DFT results

At the MACE-MPA-0 (machine-learned potential) level, ZrMoSi2C4 (P3m1, trigonal) (remark: doubtful: it relaxed to a cell whose proportions differ from the given one's by over 8%) shows a modulus of rigidity (Hill average) of 64.77 GPa, a Hill-averaged Young's modulus of 173.1 GPa, an elastic tensor component C11 of 268.5 GPa, an elastic tensor component C12 of 124.1 GPa, an elastic tensor component C13 of 123.3 GPa and an elastic tensor component C33 of 313.8 GPa.

At the HSE level, SrIn (R-3m, rhombohedral) (started as CuPt type) shows a calculated electronic band gap of 0.0 eV.

At the vdW-DF2 level, TaZrCoSi2 (C2/m, monoclinic) shows an average DOS within approximately ±0.2 eV of the Fermi level of 0.474 states/eV per atom.

At the GGA-PBEsol level, LaCuO3 (Ama2) (remark: doubtful) shows a calculated electronic band gap of 0.9 eV.

According to GGA-PBEsol, YbBi2O4I (P4/mmm, tetragonal) has a formation energy of -1.7 eV per atom.

At the PBEsol+SOC level, CuFeBi (P4/nmm, tetragonal) (+1.6% uniaxial strain along [001], other dimensions held) shows an average DOS within approximately ±0.2 eV of the Fermi level of 0.452 states/eV per atom, a largest atomic spin magnetic moment of 2.508 μ_B and a largest absolute orbital contribution to an atom's magnetic moment of 0.118 μ_B.

According to GGA-PBEsol, TiNb2 (Cmcm, orthorhombic) (-1% biaxial strain in the (100) plane) has an atomic volume of 17 Å³ per atom.

At the r²SCAN level, Rb2KHg3Bi2 (R-3m) shows a density ρ of 6.980 g cm⁻³, an average nearest-neighbor distance of 3.413 Å, a lattice constant a of 6.356 Å and a cell parameter along the c axis of 25.09 Å.

According to PBEsol+D3(BJ), CdB2O4 (I4/m) has a directional harmonic mean hole mass ⟨1/mh*⟩⁻¹ of 1.614 m_e.

At the GGA-PBEsol level, NaGaCl3Br (Cc, monoclinic) shows a formation energy of -1.4 eV per atom.

According to WC, MnCoAl (I4mm, tetragonal) (on the lattice of MnCoGa) has a net magnetization of 1.3 μB per atom.

At the MGGAC level, PbZnSn2SeS3 (Cm) (remark: doubtful: the gap is so narrow that the bands may be inverted) shows a conduction-band effective mass of 0.27 m_e.

According to r2SCAN+D4, C7H6N4Te (P-1, triclinic) (remark: without LO-TO splitting) has a highest-frequency Γ mode without LO–TO splitting of 3165 1/cm.

At the rev-vdW-DF2 level, Pt5PdTe12 (C2/m, monoclinic) shows a formation energy of -0.3 eV per atom.

According to r²SCAN, ZrSc5Ru8In2 (P2/m, monoclinic) has a formation energy of -0.5 eV per atom.

At the GGA-PBEsol level, Y4As3P (Pm-3m, cubic) shows a bulk modulus B of 85 GPa.

According to DFT-LDA, ilmenite-type ZnSnO3 has a conduction-band effective mass of 0.18 m_e.

At the PET-OMAD-S (machine-learned potential) level, LiAlC (P6_3/mmc, hexagonal) shows a modulus of rigidity (Hill average) of 47.12 GPa, a Hill-averaged Young's modulus of 116.6 GPa, an elastic tensor component C11 of 265.6 GPa, an elastic tensor component C12 of 146.6 GPa, an elastic tensor component C13 of 25.37 GPa and an elastic tensor component C33 of 41.95 GPa.

According to PET-OMat-S (machine-learned potential), Rh5Au (P4/mmm, tetragonal) has a formation energy of 0.1 eV per atom.

According to SevenNet-0 (machine-learned potential), Co8NiAg (P3m1, trigonal) (+3% biaxial strain in the (11-20) plane) has an atomic volume of 12 Å³ per atom.

At the GGA-PBEsol level, Ni2Mo2AgCu3 (P4mm) shows an atomic volume of 13 Å³ per atom.

At the vdW-DF2 level, K3RhO4 (I4/mmm, tetragonal) shows a net magnetization of 0.2 μB per atom.

According to GGA-PBEsol, HfZr5C6 (P6/mmm, hexagonal) has a bulk modulus B of 201 GPa.

According to revTPSS, TaCrIr6 (P4/mmm, tetragonal) has a net magnetization of 0.2 μB per atom.

According to GGA-PBEsol, TaNbV2O6 (R3, rhombohedral) has an average DOS within approximately ±0.2 eV of the Fermi level of 0.438 states/eV per atom, a spin polarisation in the vicinity of the Fermi level of -11.95 % and a largest atomic spin magnetic moment of 1.693 μ_B.

According to r²SCAN, shandite-type Ni3In2Se2 has a spectral reflectance at 589 nm of 44.18 %, a refractive index n (λ = 589 nm) of 3.047, an extinction coefficient at 589 nm of 2.336, a refractive index n (λ = 193 nm) of 1.498 and an extinction coefficient at 193 nm of 2.445.

Measurements on Mg2SnS4 (orthorhombic, Pnma) find a band gap of 2.05 eV (approximate). At the HSE level, Mg2SnS4 (I-42m) shows a calculated min. direct gap of 3.692 eV, a modulus of rigidity (Hill average) of 14.19 GPa, a Hill-averaged Young's modulus of 36.86 GPa, an elastic tensor component C11 of 40.54 GPa, an elastic tensor component C12 of 20.77 GPa and an elastic tensor component C13 of 28.17 GPa.

At the HSE level, ZrHg2Sb (I-4m2, tetragonal) (-0.8% biaxial strain in the (001) plane) shows an average DOS within approximately ±0.2 eV of the Fermi level of 0.369 states/eV per atom, a ⟨vF⟩ of 5.907 10⁵ m/s, a strain energy per atom of 1.577 meV/atom and a direction-averaged in-plane stress σip (positive for tension) of -1.341 GPa.

According to GFN1-xTB (tight binding), ε-TiO has a bulk modulus B of 166 GPa.

At the GGA-PBEsol level, MnNi6Zn (P-6m2, hexagonal) shows an atomic volume of 11 Å³ per atom.

At the r2SCAN-L level, SbIr7 (Fm-3m) (remark: doubtful: it includes the strain energy of another functional's geometry) shows a formation energy of 0.1 eV per atom.

At the HSE06+D3 level, LuInCl2Br4 (C2, monoclinic) (on the lattice of YLuCl2Br4) shows an average nearest-neighbor distance of 2.639 Å and a ⟨d⟩ from the In site to its 6 NNs of 2.654 Å.